First-principles data

Compound, Space group, Case, Functional, Isotropic ¹⁷O hyperfine constant A_iso [MHz], Anisotropic ¹⁷O hyperfine coupling constant b (A∥ = a + 2b) [MHz], ¹⁷O NQCC [MHz], Local spin population from Voronoi analysis [electrons]
monoclinic HfO2, P21/c, "interstitial Ag, charge +2, spin 1/2, about Ci symmetry, nucleus: O with 3 Hf at 2.02 to 2.13 Å, 4.68 Å from the atom with the most spin, mean of 2 alike", DD-PBE0 on HSE06 geometries, -1.49, -1.12, -0.78, 0.006